Simulation summary

We ran r2SCAN+D3(BJ)-ATM on a neutral missing sulfur atom (next to 2 Hf and 1 Zr) in Hf2S8TaZr (C2/m) (36-atom supercell) and found that its electronic DOS in a window of about ±0.4 eV centered on the Fermi energy is 0.372 states/eV per atom. When CaN2Sn (R-3m) is calculated with DFT-PBEsol, the static εr is 22.4. When BaFeCoP2 (I-4m2) is calculated with DFT-r2SCAN, the electronic DOS in a window of about ±0.2 eV centered on the Fermi energy is 0.353 states/eV per atom, the arithmetic mean of the Voigt and Reuss shear moduli is 67.64 GPa, the VRH Young's modulus is 165.8 GPa, the elastic constant C11 is 220.9 GPa, the elastic constant C12 is 56.93 GPa and the elastic constant C13 is 57.04 GPa. When As substituting for Si in Sc2Fe3Si (P63/mmc) (1 in 6) is calculated with DFT-r2SCAN, the electronic DOS in a window of about ±0.4 eV centered on the Fermi energy is 0.692 states/eV per atom, the spin polarization near the Fermi level is -39.85 %, the total magnetic moment per cell is 31.52 μ_B and the largest local magnetic moment (spin contribution) is 2.426 μ_B. When phosphorus substituting for carbon (site 1 of 3) in C5N3Zr8 (R-3m) (20% P doping) is calculated with DFT-r2SCAN, the electronic DOS in a window of about ±0.4 eV centered on the Fermi energy is 0.258 states/eV per atom. We ran r2SCAN+SOC on the In2NTi6 (111) surface (Fm-3m) (9.5 Å thick film) and found that its work function Φ is 4.57 eV. We ran r2SCAN+D3(BJ)-ATM on A15 SnTa3 and found that its electronic DOS in a window of about ±0.4 eV centered on the Fermi energy is 0.927 states/eV per atom. When Se substituting for Te (next to 3 Ta) in Hf2TaS4Te2 (P3m1) (1 in 8) is calculated with DFT-r2SCAN (remark: doubtful: it includes the strain energy of another functional's geometry), the substitutional energy is -0.74 eV. We ran BEEF-vdW on a neutral missing copper atom (site 1 of 2) in Cu6GaIn (P-6m2) (24-site supercell, all Δμ = 0 relative to the elemental phases) (remark: doubtful: it includes the strain energy of another functional's geometry) and found that its formation enthalpy is 0.43 eV. We ran HSE06+BSE on a 2D sheet of Se2Si (P-4m2) (layer number N = 1) and found that its binding energy of the lowest zero-momentum exciton is 0.978 eV and its E_opt (first bright exciton) is 1.633 eV. When the CoNi3Pt2 (11-20) surface (P3m1) (6.6 Å thick film) is calculated with DFT-HSE06, the calculated VBM–CBM gap is 0.00 eV. We ran LDA (VWN) on the (111) surface of PuRh3 (Pm-3m) (6.8 Å film) (remark: doubtful: it includes the strain energy of another functional's geometry) and found that its specific surface energy is 2.31 J/m^2.